Li3VNi3O8 (R-3m, no. 166) was studied in DFT (PBE), where its density equals 4.433 g/cm³, its mean distance to the nearest neighbour equals 1.960 Å, its lattice constant a equals 5.793 Å, its lattice constant c equals 14.54 Å and its mean distance from the V site to its 6 nearest neighbours equals 1.898 Å.